DFT results

r2SCAN-L predicts that Nb3Ni2Si3Ge (Cm) (remark: doubtful: it includes the strain energy of another functional's geometry) has a ΔEf of -0.42 eV per atom.

r²SCAN gives Tl3GaAlSb5 (Imm2, no. 44) a ΔEf of -0.02 eV per atom.

GGA-PBEsol gives Hg5S2SeTe2 (C2/m, no. 12) a ΔEf of -0.06 eV per atom.

LDA gives Bi2GeN (P6_3/mmc, no. 194) (remark: doubtful: it includes the strain energy of another functional's geometry) a ΔEf of 0.53 eV per atom.

PBEsol+D3 predicts that Ag2CdSnSe3Te (Cm) (remark: doubtful: it includes the strain energy of another functional's geometry) has a ΔEf of -0.22 eV per atom.

GGA-PBEsol predicts that KNaZn3O4 (Cm) has a ΔEf of -1.45 eV per atom.

r²SCAN gives Ni3In2 (P-3m1, no. 164) a ΔEf of -0.03 eV per atom.

LDA predicts that CIF3 (iodotrifluoromethane) (Cmc2_1, no. 36) (remark: doubtful: it includes the strain energy of another functional's geometry) has a ΔEf of -1.45 eV per atom.

LAK predicts that TaPdCuIn (F-43m) has a ΔEf of -0.01 eV per atom.

TM gives Ta6CuP2 (P-62m, no. 189) a ΔEf of -0.39 eV per atom.

PET-OMat-S (machine-learned potential) gives Ti3Mo3CN2 (P31m, no. 157) a ΔEf of -0.78 eV per atom.

PET-MAD-S 1.6 (machine-learned potential) predicts that Ti6AlGa2N3 (C2/m, no. 12) has a ΔEf of -1.31 eV per atom.

RPA@r2SCAN gives H3PS4 (Cm, no. 8) a ΔEf of -0.23 eV per atom.

LDA gives MgIn2SnN4 (Pmm2, no. 25) (remark: doubtful: it includes the strain energy of another functional's geometry) a ΔEf of -0.43 eV per atom.

HSE predicts that LaZn4Ga2 (Cmmm, no. 65) has a ΔEf of -0.38 eV per atom.

WC predicts that L21 MnNi2Sb (remark: doubtful: it includes the strain energy of another functional's geometry) has a ΔEf of -0.04 eV per atom.